1. ZrSnS4 [No. 10]: r2SCAN meta-GGA calculated bandgap 0.26 eV
2. (110) zinc-blende boron phosphide surface [No. 216], film thickness 20.9 Å: DFT (PBE) calculated bandgap 0.37 eV [experiment: bulk BP (F-43m): band gap 2.0 eV (298 K)]
3. Hg3SnS4 [No. 65]: DFT (PBEsol) calculated bandgap 0.00 eV
4. Zn2STe [No. 115]: HSE06@PBE calculated bandgap 1.84 eV [experiment: ZnS0.5Te0.5 (alloy): band gap 2.36 eV]
5. IrNi2Cu [No. 47]: DFT-LDA calculated bandgap 0.00 eV
6. (10-10) hcp palladium surface [No. 194], film thickness 9.6 Å: r2SCAN meta-GGA calculated bandgap 0.00 eV [experiment: bulk Pd (Fm-3m): band gap 0 eV (a metal, no gap)]
7. Bi2Sb2S3Te3 [Cm]: r2SCAN+D3(BJ) calculated bandgap 0.53 eV
8. Ti2CN [No. 65]: DFT-LDA calculated bandgap 0.00 eV